Computed values

Formula	Symmetry	Case	Method	Result
AlPd3Sr2Si4	C222	platinum at the palladium position (5-fold site), 1 in 9	r2SCAN meta-GGA	DOS within ~0.4 eV of EF 0.348 states/eV per atom
PtVS4	C2/m	-	r2SCAN meta-GGA	DOS within ~0.4 eV of EF 0.301 states/eV per atom; spin polarisation of the electronic states near the Fermi level 60.05 %; highest spin magnetic moment among all atomic sites 1.164 μ_B